Calculated properties

PBEsol ΔSCF on r2SCAN+rVV10 geometries run on SiO₂(101) (α-cristobalite) with 4.9 Si-H per nm², O atom (bonded to O and Si of the surface) of adsorbed atomic O, coverage 0.61 per nm² (remark: its lab check passed, but had no case like this; at best metastable, as a reacted form is lower; a bond of the surface opens; less sure, as electrons probably drifted into a level that the hole pulls down) finished: O 1s binding energy (referenced to the vacuum level of the adsorbate-free surface, calibrated to one measured line) = 538.75 eV, ΔBE(O 1s) vs. the substrate peak = 1.04 eV
r2SCAN+rVV10 run on otherwise clean AlAs(110), reaction Cl* → Cl(g) (desorption of a radical) at a surface Al atom, a neighbouring As bears nothing, 1.36 nm² cell (remark: not checked against measurements) finished: desorption energy, ΔE_des = 3.18 eV
LDA run on Zn,W-codoped polar orthorhombic Hf₀.₅Zr₀.₅O₂ (Pca2₁) with 3.12% Zn and 3.12% W on the cation sites, stress-free, one quasi-random Hf15Zr15ZnWO64 cell, single domain, axis 1 the long one and 3 along the polarization as counted from fluorite (remark: not checked against measurements) finished: d33 = -3.0 pm/V, d31 = -2.2 pm/V, d32 = -2.1 pm/V, d15 = -2.3 pm/V, d24 = 8.0 pm/V, substrate-clamped piezoelectric response d33,f along c = -4.45 pm/V
DD-PBE0 on HSE06 geometries run on bixbyite Y₂O₃, Hf atom occupying an Y lattice site neighboring a Zr atom occupying an Y lattice site, charge +1, spin 1/2, on the Y site with 6 O at a mean 2.28 Å and the Y site with 6 O at a mean 2.28 Å, about C1 symmetry, nucleus: Zr with 6 O at 2.11 to 2.26 Å, part of the defect and with the most spin (remark: not checked against measurements) finished: quadrupole interaction constant eQV_zz/h for zirconium-91 = -26.5 MHz
LAK ΔSCF on r2SCAN geometries run on amorphous In-Ga-Zn oxide (In:Ga:Zn = 1:4:1), Ga atom (with a share of the trapped electrons; neighbours O at 1.85, 1.91 and 1.92 Å; nearest metal Ga at 2.37 Å; 1.66 Å from the defect) at an O vacancy holding one H (charge -1; as H on metal; the missing O was bonded to 3 Ga; nearest metals Ga at 1.7 Å, Ga at 1.7 Å, Ga at 1.7 Å, Ga at 3.5 Å and Ga at 3.7 Å) (remark: not checked against measurements; a learned potential made the glass; metals trap two of the electrons, and in HSE06 such forms are almost never as stable as charge +1; without the cell's charged background, about 0.2 eV higher per unit of positive charge) finished: ΔBE(Ga 2p) relative to the Ga mean in the defect-free film = -0.64 eV
LAK on r2SCAN geometries run on amorphous 1:2:1 indium-gallium-zinc oxide, O atom (bonded to 2 In, 1 Ga and 1 Zn; 2.79 Å from the defect) at an O vacancy holding one H (charge -1; as H on metal; the missing O was bonded to 2 In and 1 Ga; nearest metals Zn at 1.6 Å, Ga at 1.7 Å, In at 2.3 Å, In at 2.5 Å and In at 3.7 Å) (remark: such values missed their lab check; a learned potential made the glass; metals trap two of the electrons, and in HSE06 such forms are almost never as stable as charge +1) finished: oxygen-17 quadrupolar coupling C_Q = -4.12 MHz
r²SCAN run on amorphous In-Zn oxide (In:Zn = 2:1), In atom (bonded to 6 O at 2.09 to 2.26 Å), defect-free, quenched sample 6 (remark: such values missed their lab check, which had only other elements; a learned potential made the glass) finished: ¹¹⁵In C_Q = 190 MHz, asymmetry parameter η of the electric field gradient tensor = 0.84
r²SCAN run on interstitial Zn in amorphous Ru₈₀P₂₀, relaxed from the largest voids, mean over sites (remark: not checked against measurements; a learned potential made the glass) finished: dissolution energy relative to bulk Zn = 0.49 eV
r2SCAN+rVV10 run on wurtzite-phase Al₀.₆₇Sc₀.₃₃N(0001) layer between two platinum (111) contacts held at the same potential, 8 cation planes thick, ordered alloy with zigzag chains of the rarer cation, fcc Pt strained to fit the film, abrupt single-domain model, with Al in place of the metal of the electrode's first plane at its top interface, polarized toward the top interface, at the interface that the polarization points away from (remark: not checked against measurements; an electrode reconstructed) finished: area-normalised count of contacts from film nitrogen to electrode platinum = 10.9 per nm², minimum distance between N in the film and Pt in the electrode = 2.09 Å, average N(film)–Pt(electrode) bond length = 2.12 Å, area-normalised count of contacts from film scandium to electrode platinum = 14.5 per nm², minimum distance between Sc in the film and Pt in the electrode = 2.65 Å, average Sc(film)–Pt(electrode) bond length = 3.31 Å
RPBE on r2SCAN geometries run on interstitial Si in amorphous TiN, relaxed from the largest voids, mean over sites (remark: not checked against measurements; a learned potential made the glass; the glass settled further at some sites) finished: dissolution energy relative to bulk Si = 0.71 eV
LDA run on Hf₀.₅Zr₀.₅O₂:Er (Pca2₁, 6.25% cation-site substitution, 1.56% of O sites vacant for charge balance), (001) film at 0% biaxial strain, one quasi-random Hf15Zr15Er2O63 cell, uniform polarization reversal with the polar and spacer layers swapping roles (remark: not checked against measurements) finished: ΔEsw (switching barrier) = 46.2 meV per formula unit, energy difference between the reversed and initial states at fixed dopant positions = 17.5 meV per formula unit, spontaneous polarization Ps (half the switched charge along c) = 51.4 μC cm⁻²
LC-ωPBE run on SiO₂/Si₀.₅Ge₀.₅(001) strained to Si, Si dangling bond (backed by two Si and one Ge, a centre of the Pb family) near the interface, 0.9 Å into the Si0.5Ge0.5 from interface 1, total charge 0, reaction: Si• + H2 → Si-H + H (remark: one path at one site in one model; the same calculation in HSE06 missed its lab check) finished: ΔE(∞), reactants and products each at infinite separation = 0.95 eV
HSE06 run on alpha-Al2O3 (space group R-3c), Ca on Al's site next to N on O's site, charge -1, spin 1/2, about C1 symmetry, nucleus: Al with 5 O at 1.88 to 1.97 Å and 1 N at 1.96 Å, 1.96 Å from the atom with the most spin (remark: the isotropic part lacks core polarization) finished: smallest-magnitude principal component of A(²⁷Al) = -18.9 MHz, principal ²⁷Al hyperfine coupling of second-largest magnitude = -22.1 MHz, aluminum-27 A-tensor principal value with the largest magnitude = -22.2 MHz
r2SCAN on HSE06 geometries run on cubic BN, C atom occupying a B lattice site neighboring a vacancy on the B sublattice, charge 0, spin 1, about Cs symmetry, nucleus: N with 3 B at 1.51 to 1.52 Å, 2.75 Å from the atom with the most spin, mean of 2 alike (remark: in a test radical the isotropic part was over 25% off the all-electron value) finished: a_iso(¹⁴N) = 30.8 MHz, axial part b of the ¹⁴N hyperfine interaction (A∥ = a_iso + 2b) = 14.1 MHz
optB88-vdW//rev-vdW-DF2 run on Cu–CF₃C(O)CC(CF₃)O bond scission in Cu(CF₃C(O)CC(CF₃)O)* on the Al/Cu-terminated (101) surface of θ-CuAl₂, giving Cu* + CF₃C(O)CC(CF₃)O* (remark: this method puts whole depositions too far uphill) finished: surface reaction energy ΔE, each adsorbate in its own cell = -0.35 eV
HSE06 on r2SCAN geometries run on In-Zn-O in the amorphous phase (In:Zn at. ratio 1:2), O atom (bonded to 1 In and 3 Zn at 1.94 to 2.07 Å), defect-free, quenched sample 6 (remark: such values missed their lab check; a learned potential made the glass) finished: oxygen-17 quadrupolar coupling C_Q = -2.81 MHz
r2SCAN+rVV10 run on GeSe glass, reaction Ge-Se + H2 → Ge-H + H-Se of one molecule with one Ge-Se bond, at one 2.48 Å bond picked for a low transition state, with the attacked Ge bonded to 2 Se and 2 Ge, and the leaving Se to 2 Ge at an angle of 86° to the bond, with the molecule beside it, before it reacts (remark: a learned potential made the glass) finished: Bader charge on the attacked Ge atom = 0.44 e, leaving Se Bader charge = -0.54 e, Bader charge of the molecule's attacking hydrogen = 0.02 e, partial charge (Bader) on the transferred H = -0.05 e
HSE06 ΔSCF on r2SCAN geometries run on Ga-Zn-O in the amorphous phase (Ga:Zn at. ratio 1:1), Zn atom (neighbours O at 1.96, 2.01, 2.02 and 2.03 Å; nearest metal Zn at 2.80 Å; 1.61 Å from the defect) at an O vacancy (charge +2; the missing O was bonded to 2 Ga and 1 Zn; nearest metals Zn at 1.6 Å, Ga at 2.2 Å, Ga at 2.6 Å, Zn at 3.2 Å and Ga at 3.3 Å) (remark: not checked against measurements; a learned potential made the glass; includes a lasting rearrangement of the glass; without the cell's charged background, about 0.2 eV higher per unit of positive charge) finished: ΔBE(Zn 2p) relative to the Zn mean in the defect-free film = 0.73 eV
r²SCAN run on amorphous 1:3:2 indium-gallium-zinc oxide, Ga atom (bonded to 5 O at 1.83 to 2.18 Å), defect-free, quenched sample 6 (remark: such values missed their lab check; a learned potential made the glass) finished: ⁷¹Ga quadrupole coupling C_Q (eQV_zz/h) = -24.4 MHz, asymmetry parameter η of the electric field gradient tensor = 0.66
PBE0-D3(BJ) on r2SCAN+rVV10 geometries run on silicon-rich amorphous SiN:H containing 13 at.% hydrogen (modeled as Si₅₂N₅₆H₁₆), reaction Si-N + HCl → Si-Cl + H-N of one molecule with one Si-N bond, at one 1.71 Å bond picked as typical, with the attacked Si bonded to 4 N, and the leaving N to 3 Si at angles of 105° and 117° to the bond (remark: the glass is a bond-switching model; the attacked bond doesn't fully break) finished: calculated Eg (Γ point, TS) = 3.93 eV, calculated cell bandgap at the Γ point after the reaction = 3.93 eV
r2SCAN+rVV10 run on shorted Hf₀.₅Zr₀.₅O₂-based FeCAP (Pca21 phase, (111) orientation) with Pt(111) electrodes, 6 cation planes thick, ordered alloy, fcc Pt strained to fit the film, abrupt single-domain model, polarization counted from cubic fluorite, with 1/2 H added for each outermost cation at its top interface, polarized away from the top interface (remark: the same calculation in HSE06 missed its lab check) finished: electron injection barrier at the electrode from which the polarization points away = 2.08 eV, electron Schottky barrier height with polarization pointing toward the interface = 2.33 eV, p-type SBH (polarization away from the interface) = 2.50 eV, Φp (P pointing toward the interface) = 2.25 eV
CCSD(T) with measured sublimation enthalpies and rev-vdW-DF2's formation energy of the solid run on the reaction Mo(N(CH3)2)4(g) + 2 SiH3CH3(g) → MoSi2(s) + 4 CH3NCH2(g) + 4 H2(g) + 2 CH4(g) finished: enthalpy change of the reaction at 298 K = -0.41 eV
PBEsol on r2SCAN geometries run on cubic AlMo₃ (space group Pm-3n, no. 223), solute Be atoms, rich limits set by the pure elements or spontaneous vacancies, ignoring other compounds (remark: the same calculation in r2SCAN missed its lab check; this route is in doubt) finished: activation energy for Mo-vacancy-mediated diffusion at equilibrium under Mo-rich conditions, referenced to the most stable site = 7.27 eV, equilibrium Ea for Mo-vacancy-assisted diffusion from the ground-state site, Al-rich = 5.67 eV
PBEsol run on Σ7 (21-30)[0001] symmetric tilt grain boundary in hcp Ru, pulled along its normal at 0 K with the lateral lattice held, 54-site bicrystal 4.3 Å across at its narrowest with boundaries 12 Å apart, 450 eV cutoff, strain counted from the clean bicrystal's length, tension positive finished: stress along the loading direction at 0% strain = 0.8 GPa, stress along the loading direction at 3% strain = 13.9 GPa, stress along the loading direction at 6% strain = 23.3 GPa, stress along the loading direction at 9% strain = 29.8 GPa, stress along the loading direction at 12% strain = 32.8 GPa, stress along the loading direction at 13.5% strain = 32.9 GPa